DFT results

Task: estimate the SevenNet-0 (machine-learned potential) result for Pb2NbTiO6 (I4mm).
Answer: formation energy -2.2 eV per atom

Q: What does SevenNet-0 (machine-learned potential) give for W2ZrN3 (No. 139)?
A: The formation energy is -0.5 eV per atom.